{"compound": "Ba2ZnGa", "space_group": "P21/m", "method": "r²SCAN", "calculated electronic band gap [eV]": 0.00}